Within r2SCAN+rVV10, polar orthorhombic (Pca21) HfO2 with Lu on 6.25% of the cation sites and compensating vacancies on 1.56% of the O sites ((001) film at +2% biaxial strain, one quasi-random Hf30Lu2O63 cell) is found to have an average volume per cation of 34.32 Å³, a ⟨δ_polar⟩ of the anions from fluorite sites of 0.255 Å and a mean biaxial stress (tension positive) of 8.5 GPa.
the antipolar o-phase of ZrO2 with space group P 2_1/b 2_1/c 2_1/a (Pbca) (clamped to the polar phase's (101) plane at +1% biaxial strain, in its own lowest orientation) was studied in r2SCAN+rVV10, where its average volume per cation equals 34.10 Å³ and its mean biaxial stress (tension positive) equals 4.4 GPa.